Computed values

r2SCAN+rVV10//rev-vdW-DF2 run on surface reaction CH3C(O)2CHC(CH3)O* + O* ⟶ CH3C(O)2CHC(CH2)O* + OH* on the Rh(100) slab (remark: the same calculation in rev-vdW-DF2 missed its lab check; a lower path, on which other bonds change too, may exist) finished: Ea relative to separately adsorbed reactants = 0.84 eV
optB88-vdW//rev-vdW-DF2 run on decomposition of surface-bound MoCl5 to surface-bound MoCl4 and Cl on Mo(321) with 16.2 coadsorbed B atoms per nm², A = 1.11 nm² (remark: the same calculation in rev-vdW-DF2 missed its lab check on clean surfaces' barriers; the search may have missed a lower arrangement of the layer; the clean surface was searched harder than the layer; the clean surface's value is doubtful) finished: coverage-induced shift of the transition-state energy from its clean-surface value, both relative to the gas phase = 2.94 eV
PBE0-D3(BJ) on r2SCAN+rVV10 geometries run on non-crystalline InGaZnO4, reaction In-O + HF → In-F + H-O of one molecule with one In-O bond, one representative site: d(In–O) = 2.26 Å, attacked In neighbors 6 O, leaving O neighbors 2 Zn + 2 In, ∠In–O–X = 90°, 99°, 132° from this bond (remark: the same calculation in r2SCAN+rVV10 missed its lab check on reaction energies; a learned potential made the glass; other bonds change too; the search is unsure in glasses with a metal; the molecule falls apart with no barrier) finished: energy of reaction from the separated gas molecule and glass, negative when energetically favored = 0.34 eV
PBEsol run on cobalt (P6_3/mmc), isolated 1.1 nm thick (11-20) slab, thickness of 9 atomic planes (remark: a lower magnetic state may have been missed) finished: largest atomic moment, m_max = 1.86 μB, min. on-site moment μ_min (negative if antiparallel to μ_max) = 1.55 μB, sum of local magnetic moments per 18-atom cell = 29.62 μB
r2SCAN+rVV10 run on bare GaAs(110), etch step *AsH2 + *AsH → *As + AsH3(g) (AsH3 forming from AsH2 and a neighbouring AsH; once the site has reacted with 3 HBr), 1.35 nm² cell (remark: not checked against measurements; a better way to the gas may need less; the product's form varies between like surfaces) finished: energy required to desorb the volatile reaction product = 1.03 eV
HSE06 run on N on O's site near the interface of amorphous Al2O3 on amorphous InGa3Zn2O8, 1.8 Å into the amorphous Al2O3 from interface 1, at a site bonded to 2 Al + 1 Ga, Fermi level at the VBM of amorphous InGa3Zn2O8, against N2 molecules and O2 molecules (remark: one site in one model; includes a wider rearrangement of the stack; not converged with the cell's size; not checked against measurements) finished: defect formation energy E_f for q = +3 = -0.11 eV
r2SCAN+rVV10 run on non-defective Si-O bond near the SiO2-on-4H-SiC interface (polar faces, model 4), 1.4 Å into the amorphous SiO2 from interface 1, the Si face, (0001), of 4H-SiC against SiO2, total charge 0, reaction: Si-O + H2O → Si-OH + H-O (remark: one path at one site in one model; not checked against measurements) finished: energy of the initial state with respect to the neutral site plus free H2O = -0.42 eV, transition-state energy relative to the isolated neutral site and gas-phase H2O = 1.02 eV, final-state energy relative to the isolated neutral site and gas-phase H2O = 0.39 eV
HSE06 ΔSCF on r2SCAN geometries run on amorphous In-Ga-Zn oxide (In:Ga:Zn = 2:1:1), O atom (neighbours Ga at 1.84 Å (which has 4 O), Ga at 1.90 Å (4 O), In at 2.14 Å (5 O); 2.1 Å from the defect) at an O vacancy (charge +2; the missing O was bonded to 1 In, 2 Ga and 1 Zn; nearest metals In at 1.9 Å, Ga at 2.2 Å, Zn at 2.2 Å, Ga at 2.3 Å and Zn at 2.9 Å) (remark: not checked against measurements; a learned potential made the glass; without the cell's charged background, about 0.2 eV higher per unit of positive charge) finished: O 1s core-level binding energy shift relative to the O average in the defect-free film = 0.68 eV